Calculated properties

We ran r²SCAN+rVV10 with HSE06 band edges on cubic SrZrO3 (100) covered by cubic Ge (100) and found that its valence band offset E_v(Ge) − E_v(SrZrO3) is 3.91 eV and its conduction band offset E_c(Ge) − E_c(SrZrO3) is -0.271 eV. When amorphous Al2O3 with an Al3Pb metal gate is calculated with r²SCAN (remark: a learned potential made the glass), the metal work function after separation from the dielectric is 4.04 eV and the ideal work of separation with unrelaxed surfaces is 1.12 J/m2. When perovskite Ti3AlC (100) deposited on orthorhombic YF3 (010) is calculated with r²SCAN+rVV10 with HSE06 band edges (remark: this method failed a lab check: a barrier's change between two metals on one substrate), the E_c − E_F at the interface is 2.68 eV and the E_F − E_v at the interface is 7.63 eV. When rock-salt KH (100) with a monoclinic NbTe2 (10-1) overlayer is calculated with r²SCAN+rVV10 (remark: this method failed a lab check: work of separation), the ideal work of separation (W_sep) is 0.168 J/m2. We ran r²SCAN+rVV10 on hexagonal AlN (0001)B with a tetragonal CoSn2 (100) overlayer, coincidence cell 2 and found that its d_min (film–substrate) is 2.22 Å and its potential step due to the interface dipole is 1.28 eV. We ran HSE06+SOC on the In0.25Ga0.75As0.3125Sb0.6875/In0.125Ga0.875As0.125Sb0.875 heterojunction, coherently strained to (001)-oriented InAs and found that its conduction band offset E_c(In0.125Ga0.875As0.125Sb0.875) − E_c(In0.25Ga0.75As0.3125Sb0.6875) is 0.170 eV, its valence band offset E_v(In0.25Ga0.75As0.3125Sb0.6875) − E_v(In0.125Ga0.875As0.125Sb0.875) is -0.0838 eV, its calculated band gap of In0.25Ga0.75As0.3125Sb0.6875 is 0.336 eV and its calculated band gap of In0.125Ga0.875As0.125Sb0.875 is 0.422 eV. When hexagonal Dy (0001) deposited on hexagonal WS2 (0001) is calculated with r²SCAN+rVV10 with HSE06 band edges (remark: this method failed a lab check: a barrier's change between two metals on one substrate; 4f levels left out), the E_c − E_F at the interface is 0.550 eV and the E_F − E_v at the interface is 0.954 eV. When P6/mmm VB2(10-11) on P-4m2 InGaP2(100) [zincblende (110)] is calculated with r²SCAN+rVV10 (remark: this method failed a lab check: work of separation), the ideal work of separation (W_sep) is 1.48 J/m2. When a PtSSe/PdSe2 van der Waals heterostructure is calculated with HSE06 with r²SCAN's spin-orbit shift, the calculated band gap of PdSe2 is 2.25 eV and the calculated band gap of PtSSe is 2.11 eV. We ran r²SCAN+rVV10 with HSE06 band edges on fluorite-type NiSi2 (110) deposited on cubic BP (110) (remark: this method failed a lab check: a barrier's change between two metals on one substrate) and found that its E_c − E_F at the interface is 1.21 eV and its E_F − E_v at the interface is 0.742 eV. We ran r²SCAN+rVV10 on Fm-3m CsF(110) on I-42d CuInSe2(110) and found that its ideal work of separation (W_sep) is 0.612 J/m2, its d_min (film–substrate) is 2.11 Å and its potential step due to the interface dipole is -2.28 eV. We ran r²SCAN+rVV10 on orthorhombic KAs (001) with a cubic RbCl (100) overlayer and found that its ideal work of separation (W_sep) is 0.308 J/m2, its d_min (film–substrate) is 2.98 Å and its potential step due to the interface dipole is 0.101 eV. We ran r²SCAN+rVV10 on fcc Rh (111) with a fcc Ag (110) overlayer, coincidence cell 4 and found that its ideal work of separation (W_sep) is 2.75 J/m2, its d_min (film–substrate) is 2.64 Å and its work function of Ag minus that of Rh is -0.964 eV. We ran r²SCAN on C3 Cr1 Sc2 in Pbam, #55 and found that its formation enthalpy is -0.48 eV/atom. When I4/mmm La2O2Te(101) on P4/nmm LaOF(101) is calculated with r²SCAN+rVV10, the ideal work of separation (W_sep) is 0.690 J/m2, the d_min (film–substrate) is 2.40 Å and the potential step due to the interface dipole is -0.621 eV. We ran r²SCAN+rVV10 with HSE06 band edges on fcc Pb (100) deposited on cubic ZnS (110), coincidence cell 2 (remark: this method failed a lab check: a barrier's change between two metals on one substrate) and found that its E_c − E_F at the interface is 1.33 eV and its E_F − E_v at the interface is 2.08 eV. When cubic BaZrO3 (100) with a bcc Nb (110) overlayer is calculated with r²SCAN+rVV10, the d_min (film–substrate) is 2.19 Å and the potential step due to the interface dipole is 2.09 eV. We ran r²SCAN on the a-SiO2/a-HfO2 interface with V–Yb oxide interlayer (cation ratio 50:50) (remark: a learned potential made the glass) and found that its change in threshold voltage is -0.137 V, its added thickness is 3.04 Å and its relative energy per cation (crystalline oxide = 0) is -0.014 eV. We ran r²SCAN+rVV10 with HSE06 band edges on tetragonal CaO2 (001) covered by cubic PbSe (100) and found that its valence band offset E_v(PbSe) − E_v(CaO2) is 2.16 eV and its conduction band offset E_c(PbSe) − E_c(CaO2) is -2.64 eV. We ran r²SCAN+rVV10 on R3m BaTiO3(11-20) on I41/amd CaCrO4(101) and found that its ideal work of separation (W_sep) is 1.02 J/m2, its d_min (film–substrate) is 2.10 Å and its potential step due to the interface dipole is -0.773 eV. When trigonal La2O3 (0001) with a cubic PbTiO3 (100) overlayer is calculated with r²SCAN+rVV10, the ideal work of separation (W_sep) is 1.51 J/m2, the d_min (film–substrate) is 1.91 Å and the potential step due to the interface dipole is 0.563 eV. When I41/amd Zr9S2(110) on Fm-3m Na2Se(110) is calculated with r²SCAN+rVV10, the d_min (film–substrate) is 2.71 Å and the potential step due to the interface dipole is 0.925 eV. When cubic In2O3 (110) with a cubic HfO2 (110) overlayer is calculated with r²SCAN+rVV10, the ideal work of separation (W_sep) is 3.04 J/m2, the d_min (film–substrate) is 2.07 Å and the potential step due to the interface dipole is 0.0175 eV. We ran r²SCAN+rVV10 on Pca21 Bi2MoO6(100) on F-43m AlAs(110) and found that its ideal work of separation (W_sep) is 1.36 J/m2, its d_min (film–substrate) is 1.79 Å and its potential step due to the interface dipole is -0.584 eV.